{"compound": "LiSr₂Al(CN₂)₄(111̄)", "space_group": "C2/c", "system": "2 Sr termination above N, from the bulk band edges", "method": "r²SCAN", "electron affinity [eV]": 1.1}
{"compound": "NdPS", "space_group": "Pnma", "system": "v_P defect, at the chemical potential limit most favorable to the defect", "method": "r²SCAN with HSE06 band edges", "formation energy with Fermi level at valence band top (charge +3) [eV]": 1.60, "formation energy with Fermi level at valence band top (charge +2) [eV]": 1.07, "formation energy with Fermi level at valence band top (charge +1) [eV]": 1.19, "formation energy with Fermi level at valence band top (charge 0) [eV]": 1.32, "formation energy with Fermi level at valence band top (charge -1) [eV]": 1.71}
{"compound": "BaLa2In2O7", "space_group": "P42/mnm", "system": "La vacancy, in the growth that favours it most", "method": "r²SCAN with HSE06 band edges", "formation energy with Fermi level in mid gap [eV]": 1.17}
{"compound": "ZrNCl", "space_group": "Pmmn", "method": "r²SCAN+rVV10", "layer strain when freed [%]": 0.0, "layer spacing in the crystal [Å]": 8.09, "shortest contact between layers [Å]": 3.66}